Computed values

ordered Cs₀.₅Na₀.₅MnAs (space group P4mm, no. 99) | DFT (r2SCAN) | magnetization M 0.00 μ_B/atom
Rb₂Pb₂Te₃ (space group I2₁3, no. 199) | DFT (r2SCAN) | magnetization M 0.00 μ_B/atom
anhydrous calcium sulfate (space group I4₁/a, no. 88) | r2SCAN+U | magnetization M 0.00 μ_B/atom
Gd₃AgO₅ (space group R3m, no. 160) | r2SCAN+rVV10 | magnetization M 0.00 μ_B/atom
SrLaAlO4 (space group I4mm) | r2SCANh | magnetization M 0.00 μ_B/atom
Pt₅SbTe₄ (space group R3m, no. 160) | DFT (r2SCAN) | magnetization M 0.00 μ_B/atom
LiDyS₂ (space group P6₃/mmc, no. 194) | vdW-DF3-opt2 (remark: 4f moments left out) | magnetization M 0.00 μ_B/atom
MnMo2O4 (space group Fd-3m) | r2SCAN+U | magnetization M 0.00 μ_B/atom
K₂BeC₄ (space group I4̄2d, no. 122) | DFT (r2SCAN) | magnetization M 0.00 μ_B/atom
Cs₂PdBr₅ (space group I4/mmm, no. 139) | r2SCAN+rVV10 | magnetization M 0.00 μ_B/atom
CoCr₅O₉ (space group P1̄, no. 2) | r2SCAN+U | magnetization M 0.00 μ_B/atom
Bi₂Mn₂Te₅ (space group P3̄m1, no. 164) | r2SCAN+rVV10 | magnetization M 0.00 μ_B/atom
K₄AuTlSn₃ (space group Cc, no. 9) | DFT (r2SCAN) | magnetization M 0.00 μ_B/atom
Pb₄HgS₅ (space group C2/m, no. 12) | r2SCAN+rVV10 | magnetization M 0.00 μ_B/atom
LiThFeH₅ (space group P4̄m2, no. 115) | DFT (r2SCAN) | magnetization M 0.00 μ_B/atom
Mn3GeH (space group Pm-3m) | DFT (r2SCAN) | magnetization M 0.00 μ_B/atom